DFT results

reaction Ru(cymene)(tmm)* → Ru(cymene)* + tmm* on Ru(0001) precovered with 10.1 H per nm², 1.59 nm² cell, cymene: p-cymene, tmm: trimethylenemethane / harmonic transition-state theory on optB88-vdW//rev-vdW-DF2 (remark: the same calculation in rev-vdW-DF2 missed its lab check on clean surfaces' barriers; the search may have missed a lower arrangement of the layer; the path may rise further; only an estimate, as no saddle converged; may be too fast, as any rise to the separated fragments isn't counted) / lg(k_fwd/s⁻¹) at 200 °C 11.5 / lg(k_fwd/s⁻¹) at 300 °C 11.7 / lg(k_fwd/s⁻¹) at 400 °C 11.9
CHCCHCCH* → CHCCHCC* + H* on Al/Ir-terminated IrAl(110) / harmonic transition-state theory on r2SCAN+rVV10//rev-vdW-DF2 (remark: the same calculation in rev-vdW-DF2 missed its lab check on barriers; a much lower path may exist) / lg(k_fwd/s⁻¹) at 200 °C 0.9 / lg(k_fwd/s⁻¹) at 300 °C 3.2 / lg(k_fwd/s⁻¹) at 400 °C 4.8 / common logarithm of the rate constant of the back reaction in s⁻¹ per site, at 300 °C and unit coverages 1.3
reaction Ta(HN(CH3)2)(N(CH3)2)3(NH)* → Ta(N(CH3)2)3(NH)* + HN(CH3)2* on N-terminated ε-TaN(10-11) / harmonic transition-state theory on RPBE//rev-vdW-DF2 / lg(k_fwd/s⁻¹) at 200 °C 10.8 / lg(k_fwd/s⁻¹) at 300 °C 11.2 / lg(k_fwd/s⁻¹) at 400 °C 11.4 / common logarithm of the rate constant of the back reaction in s⁻¹ per site, at 300 °C and unit coverages -12.9
Cl atom transfer from adsorbed Ta(CH3)2Cl to the Si-terminated TaSi2(10-12) surface, leaving Ta(CH3)2* / harmonic transition-state theory on r2SCAN+rVV10//rev-vdW-DF2 (remark: the same calculation in rev-vdW-DF2 missed its lab check on barriers; the surface itself rearranges) / lg(k_fwd/s⁻¹) at 200 °C 5.3 / lg(k_fwd/s⁻¹) at 300 °C 6.7 / lg(k_fwd/s⁻¹) at 400 °C 7.7
reaction H2* + Cl* → HCl* + H* on Si-terminated ZrSi2(021) (axes c < a < b) / harmonic transition-state theory on r2SCAN+rVV10//rev-vdW-DF2 (remark: the same calculation in rev-vdW-DF2 missed its lab check on barriers) / log10(kf/s⁻¹) at 200 °C, per site at unit coverages -1.1 / log10(kf/s⁻¹) at 300 °C, per site at unit coverages 1.4 / log10(kf/s⁻¹) at 400 °C, per site at unit coverages 3.2 / common logarithm of the rate constant of the back reaction in s⁻¹ per site, at 300 °C and unit coverages 9.7
the reaction C2* → 2 C* on Si-terminated C54-TiSi2(111) / harmonic transition-state theory on RPBE//rev-vdW-DF2 / lg(k_fwd/s⁻¹) at 200 °C 1.8 / lg(k_fwd/s⁻¹) at 300 °C 3.7 / lg(k_fwd/s⁻¹) at 400 °C 5.1
*SiHOCH(CH2N(CH3)2)(CH3) dissociation to *dmap + *SiH on the Si termination of NiSi2(111), dmap: 1-dimethylamino-2-propoxide / harmonic transition-state theory on rev-vdW-DF2 (remark: this method missed its lab check on barriers) / lg(k_fwd/s⁻¹) at 200 °C 10.8 / lg(k_fwd/s⁻¹) at 300 °C 11.1 / lg(k_fwd/s⁻¹) at 400 °C 11.3 / common logarithm of the rate constant of the back reaction in s⁻¹ per site, at 300 °C and unit coverages 7.1
the reaction AlH(CH3)2Br* → AlH(CH3)2* + Br* on Al-terminated γ-TiAl(110) / harmonic transition-state theory on optB88-vdW//rev-vdW-DF2 (remark: the same calculation in rev-vdW-DF2 missed its lab check on barriers; a bond is so stretched that an adsorbate may be little more than its pieces; the barrier may be far too high, as the path may not begin at the reactant's lowest pose; an earlier saddle may be higher) / lg(k_fwd/s⁻¹) at 200 °C 8.9 / lg(k_fwd/s⁻¹) at 300 °C 9.7 / lg(k_fwd/s⁻¹) at 400 °C 10.2
fragmentation of the cyclic adsorbate CH(SiH3)CHCHCHCH into Cp and SiH3 adspecies on the silicon-terminated (112) facet of tetragonal MoSi2 / harmonic transition-state theory on rev-vdW-DF2 (remark: this method missed its lab check on barriers; a much lower path may exist) / lg(k_fwd/s⁻¹) at 200 °C -1.9 / lg(k_fwd/s⁻¹) at 300 °C 0.8 / lg(k_fwd/s⁻¹) at 400 °C 2.7 / base-10 logarithm of the reactive sticking coefficient at 300 °C -3.1
the reaction CHCHCCHO* + O* → CHCHCCO* + OH* on Ir(111) / harmonic transition-state theory on optB88-vdW//rev-vdW-DF2 (remark: the same calculation in rev-vdW-DF2 missed its lab check on barriers) / log10(kf/s⁻¹) at 200 °C, per site at unit coverages -6.4 / log10(kf/s⁻¹) at 300 °C, per site at unit coverages -2.9 / log10(kf/s⁻¹) at 400 °C, per site at unit coverages -0.5 / common logarithm of the rate constant of the back reaction in s⁻¹ per site, at 300 °C and unit coverages -2.2
surface reaction CCHCHCCHC_ads → CHCCHCHC_ads + C_ads over Rh(111) / harmonic transition-state theory on RPBE//rev-vdW-DF2 / lg(k_fwd/s⁻¹) at 200 °C 1.5 / lg(k_fwd/s⁻¹) at 300 °C 3.6 / lg(k_fwd/s⁻¹) at 400 °C 5.1 / common logarithm of the rate constant of the back reaction in s⁻¹ per site, at 300 °C and unit coverages 3.3
reaction (MeCp)* + O* → cyclo[C(CH2)CHCHCHCH]* + OH* on Pt(111) / harmonic transition-state theory on rev-vdW-DF2 (remark: this method missed its lab check on barriers; the barrier may be too low, as DFT didn't follow the whole path) / log10(kf/s⁻¹) at 200 °C, per site at unit coverages 4.9 / log10(kf/s⁻¹) at 300 °C, per site at unit coverages 6.3 / log10(kf/s⁻¹) at 400 °C, per site at unit coverages 7.2 / common logarithm of the rate constant of the back reaction in s⁻¹ per site, at 300 °C and unit coverages 3.5
reaction Ni(tmeda)Cl2* → Ni(tmeda)Cl* + Cl* on Al/Ni-terminated NiAl(110), tmeda: tetramethylethylenediamine / harmonic transition-state theory on RPBE//rev-vdW-DF2 (remark: may be bound too weakly, as this method favours another spin; further bonds break past the saddle) / lg(k_fwd/s⁻¹) at 200 °C 8.9 / lg(k_fwd/s⁻¹) at 300 °C 9.6 / lg(k_fwd/s⁻¹) at 400 °C 10.1 / common logarithm of the rate constant of the back reaction in s⁻¹ per site, at 300 °C and unit coverages 5.2 / base-10 logarithm of the reactive sticking coefficient at 300 °C -6.8
SiHCH2CHCH2* → SiCH2CHCH2* + H* on Co/Si-terminated CoSi2(110) / harmonic transition-state theory on optB88-vdW//rev-vdW-DF2 (remark: the same calculation in rev-vdW-DF2 missed its lab check on barriers; the surface itself rearranges; the saddle has no imaginary mode on a rigid slab) / lg(k_fwd/s⁻¹) at 200 °C 5.3 / lg(k_fwd/s⁻¹) at 300 °C 7.1 / lg(k_fwd/s⁻¹) at 400 °C 8.4
CHCCHCHCCH* → CHCCHCHC* + CH* on W(110) / harmonic transition-state theory on r2SCAN+rVV10//rev-vdW-DF2 (remark: the same calculation in rev-vdW-DF2 missed its lab check on barriers) / lg(k_fwd/s⁻¹) at 200 °C 3.1 / lg(k_fwd/s⁻¹) at 300 °C 4.9 / lg(k_fwd/s⁻¹) at 400 °C 6.1 / common logarithm of the rate constant of the back reaction in s⁻¹ per site, at 300 °C and unit coverages 2.1 / base-10 logarithm of the reactive sticking coefficient at 300 °C 0.0
I atom transfer from adsorbed MoO2I2 to the Si-terminated Mo3Si(110) surface, leaving MoO2I* / harmonic transition-state theory on RPBE//rev-vdW-DF2 (remark: it probably has a faster way to split) / lg(k_fwd/s⁻¹) at 200 °C 9.7 / lg(k_fwd/s⁻¹) at 300 °C 10.3 / lg(k_fwd/s⁻¹) at 400 °C 10.7 / common logarithm of the rate constant of the back reaction in s⁻¹ per site, at 300 °C and unit coverages 7.7 / base-10 logarithm of the reactive sticking coefficient at 300 °C 0.0